r2SCAN+rVV10 gives orthorhombic K2AgSb (Cmcm, No. 63) a C44 of 20.5 GPa, a C55 of 8.0 GPa and a C66 of 4.7 GPa.
r2SCAN+rVV10 gives rhombohedral Y8GaP3Te4 (R-3m, No. 166) a C11 of 134 GPa, a C12 of 36.0 GPa, a C13 of 49.7 GPa, a C33 of 121 GPa, a C44 of 60.6 GPa and a C14 of -20.0 GPa.